First-principles data

FrInO2 (#122), +1% uniaxial strain along [100] by PET-MAD-S 1.6 (machine-learned potential) => volume 21.9 Å³ per atom
Hg7S4Se3 (R3m) by PET-OMat-S (machine-learned potential) => energy of formation -0.15 eV per atom
AgAlCuPt (#47) by AM05 => volume 14.1 Å³ per atom
Al5Ga (#164) by r²SCAN => resistivity at 300 K 3.7 μΩ cm